Pd2SrSiP (space group I4mm) by DFT (r2SCAN) -> average atomic basin volume of strontium from Bader analysis 16.8 Å3, average atomic basin volume of palladium from Bader analysis 19.0 Å3, average atomic basin volume of silicon from Bader analysis 14.3 Å3, average atomic basin volume of phosphorus from Bader analysis 20.8 Å3
ZrAuKTe3 (space group P2_1/m) by r²SCAN+rVV10 -> Te 5s orbital occupancy per atom 1.8, normalized first moment of the occupied Te 5s projected density of states about the VBM -11.47 eV, Te 5p orbital occupancy per atom 4.6, normalized first moment of the occupied Te 5p projected density of states about the VBM -2.88 eV